Mo4S2Te5Se (Pm) was studied in r2SCAN+rVV10+SOC, where its calculated energy band gap equals 0.72 eV.